Calculated properties

formula & symmetry & system & theory & remark & result \\
\hline
hexagonal hafnium diboride & P6/mmm & solute W atoms, Δμi ≤ 0 and vacancy E_f ≥ 0 as the only bounds on the rich limits, no limits from other compounds & optB86b-vdW on r²SCAN geometries & the same calculation in r2SCAN missed its lab check; may not be converged with the cell's size; this route is in doubt & activation energy for Hf-vacancy-mediated diffusion at equilibrium under Hf-rich conditions, referenced to the most stable site 11.09 eV; equilibrium activation energy for diffusion by the Hf vacancy mechanism, relative to its most stable site (B-rich limit) 7.96 eV \\
cubic hafnium nitride & Fm-3m & solute In atoms, Δμi ≤ 0 and vacancy E_f ≥ 0 as the only bounds on the rich limits, no limits from other compounds & RPBE on r²SCAN geometries & the same calculation in r2SCAN missed its lab check & activation energy for Hf-vacancy-mediated diffusion at equilibrium under Hf-rich conditions, referenced to the most stable site 4.86 eV; equilibrium activation energy for diffusion by the N vacancy mechanism, relative to its most stable site (Hf-rich limit) 5.53 eV; equilibrium activation energy for diffusion by the Hf vacancy mechanism, relative to its most stable site (N-rich limit) 4.09 eV; activation energy for N-vacancy-mediated diffusion at equilibrium under N-rich conditions, referenced to the most stable site 7.83 eV \\